DFT results

Crystal & Space group & Theory & Band gap E$_g$ neglecting spin-orbit coupling (r2SCAN) [eV] \\
\hline
ordered TlIn$_{0.5}$Ga$_{0.5}$I$_2$ & No. 10 & r2SCAN & 1.51 \\